| Formula | System | Method | Remark | Result |
|---|---|---|---|---|
| dissociation of surface-bound cyclo[CH(SiH2)CHCHCHCH] into cyclo[CH(SiH)CHCHCHCH]* and H* on TaSi2(10-12) terminated by Si | - | rev-vdW-DF2 | - | Si-H separation at the saddle point for the dissociating bond 2.09 Å; absolute value of the transition-state imaginary frequency, frozen slab 520 cm⁻¹; net QTAIM charge on the adsorbate in the transition state -1.71 e; zero-point energy correction to the forward activation energy -0.09 eV |
| PtSi(011) surface reaction cyclo[CH(SiH)CHCHCHCH]* → cyclo[CH(Si)CHCHCHCH]* + H* (silicon termination, unit cell with b < a < c) | - | rev-vdW-DF2 | - | Si-H separation at the saddle point for the dissociating bond 1.81 Å; absolute value of the transition-state imaginary frequency, frozen slab 673 cm⁻¹; net QTAIM charge on the adsorbate in the transition state -0.80 e; zero-point energy correction to the forward activation energy -0.10 eV |
| Si3H8* → SiH3SiHSiH3* + H* on Si-terminated tetragonal MoSi2(112) with 16.9 preadsorbed Si atoms/nm² | simulation cell of 1.24 nm² in the surface plane | rev-vdW-DF2 | the layer has a lower arrangement that the search missed; the surface itself rearranges; counts from the reactant's rearranged layer | Si-H separation at the saddle point for the dissociating bond 1.65 Å; absolute value of the transition-state imaginary frequency, frozen slab 36 cm⁻¹; net QTAIM charge on the adsorbate in the transition state -0.30 e; zero-point energy correction to the forward activation energy -0.06 eV |
| H loss from SiH2CH3* to give SiHCH3* and H* on the Si-terminated (210) facet of TiSi (axis convention b < c < a) | - | rev-vdW-DF2 | - | Si-H separation at the saddle point for the dissociating bond 2.00 Å; absolute value of the transition-state imaginary frequency, frozen slab 578 cm⁻¹; net QTAIM charge on the adsorbate in the transition state -0.58 e; zero-point energy correction to the forward activation energy -0.08 eV |
| the reaction Si2H6* + F* → SiH3SiH2* + HF* on Si-terminated C49-TiSi2(021) (axes a < c < b) | - | rev-vdW-DF2 | a lower path, on which other bonds change too, may exist | Si-H separation at the saddle point for the dissociating bond 1.80 Å; hydrogen-fluorine distance in the activated complex (bond being formed) 1.28 Å; absolute value of the transition-state imaginary frequency, frozen slab 897 cm⁻¹; net QTAIM charge on the adsorbate in the transition state -0.44 e; zero-point energy correction to the forward activation energy -0.09 eV |
| SiHF3(a) → SiF3(a) + H(a) on the Si-terminated (110) face of Mo5Si3 | - | rev-vdW-DF2 | the saddle is mainly another motion than the bond's breaking | Si-H separation at the saddle point for the dissociating bond 1.50 Å; absolute value of the transition-state imaginary frequency, frozen slab 25 cm⁻¹; net QTAIM charge on the adsorbate in the transition state -0.07 e; zero-point energy correction to the forward activation energy -0.02 eV |
| the reaction SiHOC(CH3)(CHC(CH3)(O))* → SiOC(CH3)(CHC(CH3)(O))* + H* on Mo(110) | - | rev-vdW-DF2 | - | Si-H separation at the saddle point for the dissociating bond 1.88 Å; absolute value of the transition-state imaginary frequency, frozen slab 493 cm⁻¹; net QTAIM charge on the adsorbate in the transition state -1.75 e; zero-point energy correction to the forward activation energy -0.06 eV |
| reaction SiHF(a) → SiF(a) + H(a) on IrSi(011), Si termination, b < a < c axis convention | - | rev-vdW-DF2 | - | Si-H separation at the saddle point for the dissociating bond 1.76 Å; absolute value of the transition-state imaginary frequency, frozen slab 19 cm⁻¹; net QTAIM charge on the adsorbate in the transition state 0.66 e; zero-point energy correction to the forward activation energy -0.05 eV |
| surface step SiHOC(CF3)(CHC(CF3)(O))* → SiOC(CF3)(CHC(CF3)(O))* + H* on the Rh(111) surface | - | rev-vdW-DF2 | - | Si-H separation at the saddle point for the dissociating bond 2.05 Å; absolute value of the transition-state imaginary frequency, frozen slab 372 cm⁻¹; net QTAIM charge on the adsorbate in the transition state 0.22 e; zero-point energy correction to the forward activation energy -0.08 eV |